DFT results

tetragonal Ga$_{4}$Sm$_{9}$ [#87] was studied in r²SCAN, where its density equals 7.50 g/cm³, its energy above competing phases equals 2 meV/atom and its states at Fermi level equals 0.73 per eV per atom.

Within r2SCAN+rVV10, orthorhombic MnCa$_{2}$S$_{3}$ [#62] is found to have a density of 3.00 g/cm³, an energy above competing phases of 84 meV/atom and a cohesive energy of 4.79 eV/atom.

zircon-type CrCaO$_{4}$ was studied in r²SCAN, where its density equals 3.17 g/cm³, its energy above competing phases equals -173 meV/atom and its cohesive energy equals 5.35 eV/atom. Experimentally, it has a density of 3.14 g/cm³ (chromatite).

Within r²SCAN, orthorhombic MgNaBO$_{3}$ [#59] (nonmagnetic calculation) is found to have a density of 2.74 g/cm³ and a cohesive energy of 5.46 eV/atom.